We ran r2SCAN+rVV10 on KAs4O6Br in P6/mmm and found that its in-plane (ab) electron effective mass is 0.76 mₑ and its m_e*[001] is 1.4 mₑ.

We ran r2SCAN on SnAg4Sb in P4mm and found that its 4d orbital population per Ag atom (occupied states) is 9.8, its centre of gravity of the occupied Ag 4d states with respect to the Fermi energy is -5.01 eV, its 5s orbital population per Sn atom (occupied states) is 1.7, its centre of gravity of the occupied Sn 5s states with respect to the Fermi energy is -7.13 eV, its 5p orbital population per Sn atom (occupied states) is 2.9 and its centre of gravity of the occupied Sn 5p states with respect to the Fermi energy is -2.86 eV.